Q: What does r2SCAN+rVV10 give for tetragonal BiOCl [P4/nmm]?
A: The rigidity modulus is 34 GPa and the elastic modulus (E) is 87 GPa.

Task: estimate the r2SCAN result for Na3AlF6 [R3].
Answer: maximum thickness-mode coupling k_t² for longitudinal bulk acoustic waves 17.5 %, maximum longitudinal piezoelectric coefficient d33 24.6 pC/N, largest e33 over all crystal orientations 0.95 C/m², maximum effective transverse piezoelectric coefficient e31,f 0.71 C/m², maximum piezoelectric voltage constant g33 258.6 mV m/N and maximum energy harvesting figure of merit e31,f²/ε 5.9 GPa